When the reaction of Ta(CH3O)5 with HCOOH to form Ta(CH3O)4(HCOO) and CH3OH in the gas phase is calculated with ωB97X-D3(BJ), the ΔS_rxn at 298 K and 1 bar is -18.9 J/(mol K) and the vibrational zero-point term in ΔrH is 0.5 kJ mol⁻¹.

We ran r2SCAN ΔSCF on the metal atom (of those within 4 Å) whose 1s level changes most at interstitial H (charge +1) in amorphous oxide with a metal composition of In:Ga:Zn = 5:1:3 (remark: not checked against measurements; a learned potential made the glass; without the cell's charged background, about 0.2 eV higher per unit of positive charge; some sites aren't minima in HSE06; some sites include a lasting rearrangement of the glass) and found that its lowest Zn 2p chemical shift from the mean zinc binding energy in the defect-free film (8 sites where the atom is zinc) is -0.19 eV and its Zn 2p core-level shift (CLS) from the mean Zn 2p BE of the defect-free film, maximum across the 8 sites that are Zn is 0.29 eV.

When interstitial oxygen near the interface between amorphous HfO2 and the underlying amorphous Al2O3 (at a depth of 4.9 Å in amorphous Al2O3 from interface 1, bonded to 2 Al + 1 O for q = 0 and to 3 Al for q = -2) is calculated with HSE (remark: one site in one model; a metastable level; the defect moves or rebonds away from this site; not converged with the cell's size; its depth differs with its charge; this method missed its lab check), the -1/-2 CTL referenced to the VBM of amorphous Al2O3 is 1.82 eV and the depth of the (-1/-2) defect level below the conduction band edge of amorphous Al2O3 is 3.61 eV.

We ran binary-encounter-Bethe (BEB) theory on G0W0 levels//ωB97X-D3(BJ) on gaseous Mn(OH)(acac) (name: (acetylacetonato)(hydroxo)manganese) (remark: not checked against measurements) and found that its Maxwell-averaged electron ionisation rate coefficient ⟨σv⟩ at Te = 2 eV is 5e-16 m³/s, its Maxwell-averaged electron ionisation rate coefficient ⟨σv⟩ at Te = 3 eV is 3.9e-15 m³/s, its Maxwell-averaged electron ionisation rate coefficient ⟨σv⟩ at Te = 5 eV is 2.5e-14 m³/s and its Maxwell-averaged electron ionisation rate coefficient ⟨σv⟩ at Te = 10 eV is 1.4e-13 m³/s.